[LAK ΔSCF on r²SCAN geometries] melt-quenched amorphous InGaZnO4 (quench rate 3 K/ps), In atom (with a share of the trapped electrons; neighbours O at 2.27, 2.30, 2.35, 2.44 and 2.51 Å; H at 2.03 Å; nearest metal Ga at 2.73 Å; 1.74 Å from the defect) at an O vacancy holding one H (charge -1; as H on metal; the missing O was bonded to 2 In and 1 Ga; nearest metals Ga at 1.7 Å, In at 1.8 Å, In at 2.2 Å, Ga at 3.3 Å and Zn at 3.5 Å) (remark: not checked against measurements; a learned potential made the glass; it may ionize in a larger cell; metals trap two of the electrons, and in HSE06 such forms are almost never as stable as charge +1; without the cell's charged background, about 0.2 eV higher per unit of positive charge): In 3d binding energy relative to the average for indium in the defect-free film = -0.21 eV